In the lab, unstrained MnHg (B2, Pm-3m) shows a = 3.318 Å (powder, 297 K, 52.4 at.% Mn by analysis, X-ray diffraction).
Task: estimate the PBE result for CsCl-type MnHg (Pm-3m) (+3% biaxial strain in the (111) plane).
Answer: a-axis length 3.361 Å, D<sub>calc</sub> 11.19 g/cc, mean nearest-neighbour distance 2.827 Å, min. Mn–1NN distance 2.827 Å, longest center-to-vertex distance in the Mn coordination polyhedron 2.938 Å and strain perpendicular to the (111) plane -1.341 %

Task: estimate the LDA result for monoclinic GeSi<sub>2</sub>O<sub>6</sub> (No. 5).
Answer: theoretical smallest direct gap 5.351 eV